DFT (PBEsol) gives B2 LaZn (remark: without LO-TO splitting) a top zone-centre optical mode of 122 1/cm.
DFT (PBEsol) gives α-SrSiO3 [C2/c] (under biaxial strain of +3.6% in the (001) plane, other dimensions fixed) (remark: without LO-TO splitting) a top zone-centre optical mode of 1089 1/cm.
r2SCAN meta-GGA predicts that Lu2Sn2O7 [Fd-3m] (remark: without LO-TO splitting) has a top zone-centre optical mode of 764 1/cm.
rVV10 predicts that TaMo2S5Se [P3m1] (remark: without LO-TO splitting) has a top zone-centre optical mode of 428 1/cm.
r2SCAN meta-GGA gives Ni4CuAgAl6 [C2/m] (remark: without LO-TO splitting) a top zone-centre optical mode of 381 1/cm.
CAM-B3LYP gives LaGe2NbO8 [I-4] (remark: without LO-TO splitting) a top zone-centre optical mode of 812 1/cm.
DFT (PBEsol) predicts that Cd3In2GaP3Se3 [Cm] (at 1 GPa) (remark: without LO-TO splitting) has a top zone-centre optical mode of 352 1/cm.
PET-OMAD-S (machine-learned potential) gives CSi9 [I-4] (remark: without LO-TO splitting) a top zone-centre optical mode of 684 1/cm.